Calculations on the reaction PC4H11O3* → PC4H10O2* + HO* at a full inhibitor layer of butylphosphonic acid (bound by BuPO3H2 → PC4H10O3* + ½ H2; 5.4 per nm²) on bare W(110) (1.48 nm² cell) with transition-state theory on r²SCAN+rVV10 (remark: this method missed its lab check on layers' densities and losses; an unconfirmed saddle; other bonds change too; the products may lie far above their lowest places; with estimated vibrations) yield a log10 of the reverse rate constant in s⁻¹ at 250 °C of 6.8.

Calculations on the reaction HfCl4 → HfCl3* + Cl* at a full inhibitor layer of butanethiol (bound by BuSH → C4H9S* + ½ H2; 5.6 per nm²) on clean TiN(100) (cell footprint 1.78 nm², gas pressure set to 10 Pa) with transition-state theory on rev-vdW-DF2//r²SCAN+rVV10 (remark: not checked against measurements; from a constrained structure, not a true saddle; other bonds change too; the inhibitors move aside, over an unknown barrier; the reference layer relaxed to a lower form; the top may be a constrained point on the way into the layer; with estimated vibrations) yield a log10 of the reverse rate constant in s⁻¹ at 250 °C of -1.7.